Simulation summary

ZnAlPS (space group R3m), (11-20) face, 5.7 Å film / HISS / theoretical minimum direct band gap 2.229 eV
AuAl (space group Pnma), (100) face, 15.5 Å film / HSE06 / electronic density of states near the Fermi level (within about 0.2 eV) 0.219 states/eV per atom